First-principles data

compound; symmetry; case; method; maximum atomic moment m_max within PBEsol+U+V [μ_B]
SrFe₂O₉P₂; Pnma, #62; element: Fe; PBEsol+U+V (U and V by linear response); 3.96
KGe₂V₃O₉; P6₃/mmc, #194; element: V; PBEsol+U+V (U and V by linear response); 1.51